Computed values

compound  symmetry  functional  bulk elastic modulus [GPa]  measured
hcp Sc  No. 194  PBEsol  57  bulk modulus = 56.7 GPa (298 K)
Sr<sub>2</sub>Ag<sub>2</sub>SeTeF<sub>2</sub>  No. 8  SevenNet-0 (machine-learned potential)  48  -